DFT results

HSE06+D3 predicts that C16H4F6P2Se2 (space group P-1) (at a pressure of 6 GPa) has a calculated band gap Eg of 1.38 eV.
DFT-HSE06 predicts that Hf3Sn intermetallic (space group P63/mmc) has a calculated band gap Eg of 0.00 eV.
DFT-PBEsol predicts that Pb3SnS4 (space group Cmmm) (at 3 GPa) has a calculated band gap Eg of 0.00 eV.
DFT-r2SCAN predicts that PtPd2Au intermetallic (space group P4/mmm) ((001) plane strained biaxially by +3%) has a calculated band gap Eg of 0.00 eV.
DFT (LDA) predicts that Zr2TiSe3Te3 (space group P3m1) (at a pressure of 3 GPa) has a calculated band gap Eg of 0.00 eV.
DFT-HSE06 gives cesium gold hydride (Cs4AuH3) (space group Pmm2) a calculated band gap Eg of 2.48 eV.
HSE06@PBE predicts that KSbF6 (space group Fm-3m) has a calculated band gap Eg of 7.84 eV.
HSE12s predicts that C6H8N2O2 (space group P21/c) (at a pressure of 1.5 GPa) has a calculated band gap Eg of 3.14 eV.
r2SCANh predicts that BaAg2GeSSe3 (space group P1) has a calculated band gap Eg of 1.21 eV.
DFT-HSE06 gives Al2BiO5 (space group C2/c) (on the lattice of In2BiO5) a calculated band gap Eg of 0.00 eV.
LC-ωPBE gives Zr2Sn2S7Se (space group Cm) a calculated band gap Eg of 5.56 eV.
rSCAN gives TiWNiAl5 intermetallic (space group P2) (-1.5% [010] uniaxial strain) a calculated band gap Eg of 0.00 eV.
DFT-HSE06 predicts that Sb2O5 (space group Cmmm) has a calculated band gap Eg of 1.15 eV. Experiment gives Sb2O5 (phase not stated) a band gap of 3.0 eV (anodic passive film on the metal).
DFT-r2SCAN gives Bi2SbS2 (space group C2/m) a calculated band gap Eg of 0.45 eV.
DFT-HSE06 gives Ba3SiS (space group Imma) a calculated band gap Eg of 0.78 eV.
DFT-r2SCAN predicts that tantalum calcium nitride (Ta3CaN) (space group Cmcm) has a calculated band gap Eg of 0.00 eV.